{"formula": "BeCdS2", "sg": "Pmc21", "case": "(110) surface plane, CdBeS termination above S", "xc": "DFT (r2SCAN)", "surface energy σ [J/m²]": 0.4}